La3HfBi5 (No. 193), r2SCAN-optimized geometry; r2SCAN meta-GGA (remark: without dispersion, so weakly bound layers or chains may lie too far apart); areal ballistic conductance for transport normal to the (0001) plane: 0.266 ×10¹⁵ S/m²; areal ballistic conductance for transport normal to the (10-10) plane: 0.103 ×10¹⁵ S/m²; areal ballistic conductance for transport normal to the (11-20) plane: 0.105 ×10¹⁵ S/m²; areal ballistic conductance for transport normal to the (10-11) plane: 0.232 ×10¹⁵ S/m²
gas-phase dissociative ionization e⁻ + RhCp(CO)(NMe3) → Rh(CO)(NMe3)⁺ + Cp + 2 e⁻; ωB97M-V//ωB97X-D3(BJ) (remark: not checked against measurements; a ground state's spin is unsure); Eth (thermochemical, 0 K): 9.46 eV
reaction [In(NO3)(H2O)5]²⁺ + NO3⁻ ⇌ [In(NO3)2(H2O)4]⁺ + H2O in aqueous solution, ligand, in any protonation state: nitrate; PBE0-D3(BJ)/SMD//B3LYP-D4 with no outer waters (remark: the same calculation in ωB97M-V/SMD missed its lab check; the method's mean absolute error on like measurements is 8.8 log units); log K for binding at 25 °C: 1.0
hydroxylated α-Al2O3(0001), with 15.3 bridging OH per nm², Hf atom (bonded to 4 I, and to 3 O of the surface) of intact adsorbed HfI4, coverage 0.73 per nm²; HSE06 ΔSCF on r²SCAN+rVV10 geometries (remark: its lab check passed, but had no case like this; its calibration, in a metal, may not carry over; less sure for a transition metal in a compound); Hf 4f7/2 binding energy (referenced to the vacuum level of the adsorbate-free surface, calibrated to one measured line): 21.25 eV
low-cristobalite SiO2(101) with 4.9 single silanol groups per square nanometre, reaction O-Hf(C5H5)(NMe2)2* + H → O-Hf(C5H5)(NMe2)(NMeCH2)* + H2 (hydrogen abstraction by a radical; following O-H* + HfCp(NMe2)3 → O-Hf(C5H5)(NMe2)2* + HNMe2; the grafted Hf is bonded to one O of the surface), lateral cell area of 1.63 nm²; r²SCAN+rVV10; net Bader charge of the reacting C atom at the saddle point: 0.39 e
wurtzite Al0.67Sc0.33N doped with 8.33% Gd on the cation sites, no applied stress, one quasirandom Al28Sc16Gd4N48 supercell, single-domain homogeneous reversal by way of the h-BN-type structure; r²SCAN+rVV10 (remark: this method missed its lab check; real films switch at far lower fields); intrinsic coercive field from max. dE/dP along the path, forward switching: 13.9 MV/cm; Ec,int from the path's maximum slope, backward direction: 14.1 MV/cm
MoO2Br2 adsorbed on the Mo (321) facet; rev-vdW-DF2 (remark: some starts fell apart, so it may be short-lived); adsorption-induced change in zero-point energy: -0.01 eV; q_Bader(ads): -2.17 e; ΔWF on adsorption, 1.11 nm² per adsorbate: 0.14 eV; harmonic ν_max of the adsorbate: 529 cm^-1
zinc blende indium monophosphide (No. 216), missing In atom, charge -1, spin 1, about C2v symmetry, nucleus: P with 4 In at 2.56 to 2.57 Å, 4.09 Å from the atom with the most spin, mean of 4 alike; DD-PBE0 on HSE06 geometries (remark: a lower, rearranged state exists; the ground state is unsure; the isotropic part lacks core polarization); isotropic ³¹P hyperfine coupling constant: 13.7 MHz; axial hyperfine parameter b of phosphorus-31 (with A∥ = a + 2b): 8.35 MHz